Simulation summary

According to HSE06, cobalt hopping between interstitial positions in sinoite (disilicon dinitride oxide) (path: the lowest for long-range travel along one line, charge +1) (remark: a rival form or path lies close; the supercell may bias an open shell's anisotropy; not checked against measurements) has a lowest principal value of the saddle's elastic dipole less the ground state's orientation average (positive if it expands the crystal) of 3.3 eV, a middle principal value of the saddle's elastic dipole less the ground state's orientation average (positive if it expands the crystal) of 3.5 eV and a highest principal value of the saddle's elastic dipole less the ground state's orientation average (positive if it expands the crystal) of 6.9 eV. According to ωB97X-D3(BJ), the gas-phase protolysis Pt(NH2)3F3 + NH3 → Pt(NH2)4F2 + HF has a H-N distance (reacting bond in the second reactant) of 1.01 Å and a H-N Mayer bond order (reacting bond in the second reactant) of 1.00. At the ωB97M-V//ωB97X-D3(BJ) level, gaseous MoCl4(thf)2⁻ (anion of: tetrachlorobis(tetrahydrofuran)molybdenum) shows a ground-state spin multiplicity of 4. According to HSE06, Ta on Hf's site next to a vacancy of O in HfZrO4 in Pc (polar orthorhombic phase, Hf and Zr in alternate (001) planes, charge 0, spin 1/2, on the O site with 2 Hf and 2 Zr at a mean 2.19 Å, about C1 symmetry, nucleus: Zr with 6 O at 2.07 to 2.36 Å, 3.27 Å from the atom with the most spin) (remark: not checked against measurements) has a quadrupole coupling eQVzz/h of ⁹¹Zr of -20.2 MHz and a field-gradient asymmetry η of 0.48. At the HSE06 level, Hf on Si's site near the interface of HfO2 on Si(001) (8.1 Å into the Si from interface 2, the lower (001) face of Si against HfO2, at a site bonded to 4 Si) (remark: one site in one model; one charge is only metastable; includes a wider rearrangement of the stack; its depth differs with its charge) shows a transition level above valence band of amorphous HfO2 (+1/0) of 2.41 eV and a transition level below conduction band of amorphous HfO2 (+1/0) of 3.15 eV. At the DD-r2SCAN level, the strontium-nitrogen pair (Sr_{Hf}–N_{O}) in monoclinic hafnium oxide in P21/c (most stable geometry for each charge state) (remark: the supercell may bias an open shell's anisotropy; not checked against measurements) shows a lowest principal value of the elastic dipole (positive if it expands the crystal) (charge +2, Fermi level at the valence band top) of 11.0 eV, a middle principal value of the elastic dipole (positive if it expands the crystal) (charge +2, Fermi level at the valence band top) of 19.5 eV and a highest principal value of the elastic dipole (positive if it expands the crystal) (charge +2, Fermi level at the valence band top) of 22.4 eV. At the harmonic transition-state theory on rev-vdW-DF2 level, the reaction Ir(C2H4)2(acac)* → Ir(CH3C(O)CC(CH3)O)(C2H4)2* + H* on Ir(111) precovered with 7.4 Si per nm² (1.61 nm² cell, acac: acetylacetonate) (remark: this method missed its lab check on clean surfaces' barriers; may be too fast, as any rise to the separated fragments isn't counted) shows a log10 of the forward rate constant in s⁻¹ (200 °C) of -0.5, a log10 of the forward rate constant in s⁻¹ (300 °C) of 1.8, a log10 of the forward rate constant in s⁻¹ (400 °C) of 3.4 and a log10 of the reaction probability per collision from the gas (300 °C) of 0.0. At the r2SCAN+rVV10 level, H2O2 on GaN(0001) terminated by a 3:1 mix of NH2 and NH3 on the top Ga atoms (undissociated, 0.95 molecules/nm²) (remark: the slab has an unscreened polarization field) shows a deformation energy of the surface of 0.14 eV, a deformation energy of the adsorbate of 0.05 eV, an interaction energy of the deformed adsorbate and surface of -0.71 eV, a nonlocal dispersion term of the adsorption energy of -0.13 eV, a zero-point energy change on adsorption of 0.04 eV and a highest harmonic wavenumber of the adsorbate of 3761 cm-1. At the PBEsol level, a 5-atom Sn cluster on α-cristobalite SiO2(101) with 2.4 OSiMe3 and 2.4 OH per nm² (lowest form found, unreacted with the surface) (remark: the same calculation in r2SCAN+rVV10 missed its lab check; may include a change of the surface itself; includes a change of depth between the clusters; a cluster changed between flat and heaped in this method; the flat form isn't level) shows an energy to split into adsorbed clusters of 3 and 2 atoms of 4.27 eV. According to r2SCAN+rVV10, a short-circuited W(110)/Hf0.5Zr0.5O2(001)/W(110) capacitor with a polar Pca2_1 film (8 cation planes thick, ordered alloy, bcc W strained to fit the film, abrupt single-domain model, polarization counted from cubic fluorite, with V in place of all the outermost cations and 1/2 O added for each outermost cation at its top interface, polarized toward the top interface, planes counted from the interface that the polarization points away from) (remark: not checked against measurements) has a mean cation Bader charge in cation plane 7 of 2.66 e and a mean cation Bader charge in cation plane 8 of 1.82 e. At the r2SCAN level, an O atom (bonded to 4 In; 3.68 Å from the defect) at interstitial H (charge +1; as a hydroxyl; nearest metals In at 2.5 Å, Ga at 2.5 Å, Zn at 2.9 Å, In at 2.9 Å and In at 3.1 Å) in In-Ga-Zn oxide (amorphous, 5:1:3 metal atomic ratio) (remark: not checked against measurements; a learned potential made the glass; includes a lasting rearrangement of the glass; without the cell's charged background, about 0.2 eV higher per unit of positive charge; with the core hole its sign may differ) shows an initial-state O 1s binding-energy shift (relative to its element's mean in the defect-free film) of 0.08 eV and an initial-state O 1s binding-energy shift (relative to the same atom without the defect) of -0.12 eV. According to ωB97M-V/SMD//B3LYP-D4, the wet-etch reaction in which aqueous F⁻ breaks the Si-Si bond of silicon modeled as a SiH(SiH3)2-SiH3 cluster (explicit solvation by 3 further H2O, 1 mol dm⁻³ etchant, by an associative mechanism) (remark: this method missed its lab check) has a Gibbs energy barrier at 25 °C (largest rise from the reactants or any minimum reached first) of 109.8 kJ/mol, a log10 of the Eyring rate per bond in s⁻¹ (25 °C, 1 mol/L of etchant) of -6.4 and a log10 of the second-order Eyring rate constant per bond in L mol⁻¹ s⁻¹ (25 °C, dilute limit) of -6.4. According to HSE06, palladium substituting for tin in cassiterite (tin dioxide) (charge -1, spin 1/2, about C2h symmetry, nucleus: O with 2 Sn at 1.99 to 2.00 Å and 1 Pd at 2.19 Å, 2.19 Å from the atom with the most spin, mean of 2 alike) has a net p spin on the atom (in its PAW sphere) of 0.100 electrons. According to r2SCAN+rVV10, the GaAs(110) surface carrying 5.9 adsorbed fluorine atoms per nm², with no adsorbates beforehand (1.35 nm^2 surface supercell) (remark: a rebuilt layer, which a real surface needn't reach; from a provisional projection) has a mean F-Ga ICOHP (added F bonded to 2 Ga) of -4.14 eV and a mean F-Ga bond order ICOBI (added F bonded to 2 Ga) of 0.40. According to HSE06, near-interface P_Si–H complex in SiO2/Si(001) model 3 (3.4 Å deep in Si, measured from interface 1) (remark: one site in one model; shallow levels aren't counted) has a stable charge with the Fermi level at the VBM of Si of 2 e and a stable charge with the Fermi level at the CBM of Si of 0.00 e. At the HSE06 level, the manganese-gallium pair (Mn_{i}–Ga_{Si}) in diamond cubic silicon (charge +1, spin 5/2, about C3v symmetry, nucleus: Mn with 1 Ga at 2.47 Å and 9 Si at 2.52 to 2.82 Å, part of the defect and with the most spin) (remark: transition-metal guests' couplings missed their lab check; the orbital term is left out, and may be large) shows an isotropic ⁵⁵Mn hyperfine coupling a of -89.9 MHz and an axial ⁵⁵Mn hyperfine coupling b (A∥ = a + 2b) of -0.79 MHz.